Computed values

## SnGe3O8 [Immm], under uniaxial strain of +1.2% in the [010] direction
HSE06@PBE results
calculated direct band gap: 2.929 eV